According to B3LYP-D4/C-PCM, the intermediate in the aqueous cleavage of the Si-F bond of Si(OH)3-F by acid hydrolysis with H3O⁺ (1 further explicit water, etchant at 1 mol/L, associative path; at this point: adduct) has a length of the Si–F bond to the leaving group of 1.661 Å.
According to ωB97X-D3(BJ), the TS for the homogeneous vapor-phase exchange of ligands that converts ZrHF3 and SiH4 into ZrH2F2 and SiH3F (singlet pathway) has a r(Si–F) for the bond being formed of 1.80 Å and a MBO(Si···F) for the bond being formed of 0.66.